Calculated properties

Calculations on TiPt₅Ga (P4/mmm) with r²SCAN yield a B0 of 217 GPa.